{"compound": "Cu3AsS4", "space_group": "P-43m, no. 215", "system": "tungsten-on-copper substitution, 1 in 12", "method": "DFT-r2SCAN", "substitution energy [eV]": 0.25}
{"compound": "Sr2CaCu2", "space_group": "P4/mbm", "method": "DFT-r2SCAN", "density of states within about 0.4 eV of the Fermi level [states/eV per atom]": 0.622}
{"compound": "ScVO3(0001)", "space_group": "R-3, no. 148", "system": "9.3 Å film", "method": "DFT-PBEsol", "surface energy [J/m²]": 1.15}
{"compound": "Sr2NH", "space_group": "P-3m1, no. 164", "method": "DFT-r2SCAN", "bulk modulus [GPa]": 40}
{"compound": "V2WRh", "space_group": "P4/mmm", "method": "DFT-PBEsol", "volume [Å³ per atom]": 13.8}
{"compound": "Y4Rh3Pt", "space_group": "P4/mmm, no. 123", "system": "neutral vacancy on the rhodium sublattice (site 1 of 3), 32-atom cell", "method": "DFT-HSE06", "density of states within about 0.4 eV of the Fermi level [states/eV per atom]": 0.439}
{"compound": "In2Ga3AsSb4", "space_group": "R3m", "system": "(11-20) surface, 6.6 Å film", "method": "SOGGA", "electron affinity [eV]": 4.49}
{"compound": "Zr2N2O(110)", "space_group": "C2/m, no. 12", "system": "11.7 Å film", "method": "DFT-PBEsol", "ionization potential [eV]": 4.93}
{"compound": "IrFe8", "space_group": "I4/mmm, no. 139", "method": "PET-OMat-S (machine-learned potential)", "shear modulus (Hill average) [GPa]": 94.31, "Young's modulus (Hill average) [GPa]": 173.6, "elastic constant C11 [GPa]": 218.3, "elastic constant C12 [GPa]": -89.76, "elastic constant C13 [GPa]": 21.89, "elastic constant C33 [GPa]": 104.7}
{"compound": "Ag2CuSnSe4", "space_group": "I-4, no. 82", "system": "iron-on-copper substitution, 1 in 4", "method": "DFT-HSE06", "net spin moment of the cell [μB]": 3.972, "largest spin moment on one atom [μB]": 3.846}
{"compound": "Cd4Se3S", "space_group": "Amm2, no. 38", "method": "DFT-PBEsol", "density [g/cm³]": 5.181, "mean distance to the nearest neighbour [Å]": 2.577, "lattice constant a [Å]": 4.284, "lattice constant b [Å]": 10.45, "lattice constant c [Å]": 10.29, "mean distance from Se to its 4 nearest neighbours [Å]": 2.636}
{"compound": "Hf4O", "space_group": "C2/c, no. 15", "system": "tungsten-on-hafnium substitution (14-fold site), 1 in 24", "method": "DFT-r2SCAN", "density of states within about 0.4 eV of the Fermi level [states/eV per atom]": 0.556}
{"compound": "baddeleyite TiO2(010)", "system": "7.3 Å film", "method": "MACE-MPA-0 (machine-learned potential)", "surface energy [J/m²]": 1.29, "observed": "TiO2 (rutile, P42/mnm): mean surface energy = 2.2 J/m² (surface enthalpy)"}
{"compound": "LaPdAg2In4(10-10)", "space_group": "R-3m, no. 166", "system": "4.0 Å film", "method": "DFT-HSE06", "density of states within about 0.2 eV of the Fermi level [states/eV per atom]": 0.626}
{"compound": "ScRhCu2", "space_group": "P4/mmm, no. 123", "method": "optB88-vdW", "density of states within about 0.4 eV of the Fermi level [states/eV per atom]": 0.228}
{"compound": "Nb2Te3(010)", "space_group": "C2/m, no. 12", "system": "7.3 Å film", "method": "MVS", "work function [eV]": 4.74}
{"compound": "Al4P3As", "space_group": "P3m1", "method": "PET-OMat-S+D3(BJ) (machine-learned potential)", "shear modulus (Hill average) [GPa]": 43.47, "Young's modulus (Hill average) [GPa]": 111.4, "elastic constant C11 [GPa]": 148.7, "elastic constant C12 [GPa]": 63.27, "elastic constant C13 [GPa]": 42.36, "elastic constant C33 [GPa]": 172.4}
{"compound": "CdZn2Se3", "space_group": "P3m1", "system": "(11-20) surface, 8.2 Å film", "method": "DFT-PBEsol", "surface energy [J/m²]": 0.34}
{"compound": "CaLa3Te4", "space_group": "Cmmm", "system": "neutral Ca-on-La antisite (site 1 of 2), 32-atom cell", "method": "vdW-DF3-opt1", "density of states within about 0.4 eV of the Fermi level [states/eV per atom]": 0.526}
{"compound": "NbSe2IBr", "space_group": "P-1, no. 2", "system": "2D sheet, 1 layer", "method": "HSE06+D3(BJ)", "ionization potential [eV]": 5.78}
{"compound": "SrNiSnSi", "space_group": "Pm", "method": "DFT-HSE06", "volume [Å³ per atom]": 21.2}
{"compound": "Sc2Sb2Se3Te3", "space_group": "Cm, no. 8", "method": "DFT (LDA)", "calculated band gap [eV]": 0.67}
{"compound": "IrPtNi3Al5", "space_group": "P4mm, no. 99", "method": "DFT-r2SCAN", "density of states within about 0.2 eV of the Fermi level [states/eV per atom]": 0.328}
{"compound": "Mn2FeCo", "system": "(11-20)-oriented slab, about 7 Å thick, with Ti for the outermost Mn", "method": "DFT-r2SCAN", "remark": "doubtful", "net magnetic moment [μB per atom]": 1.99}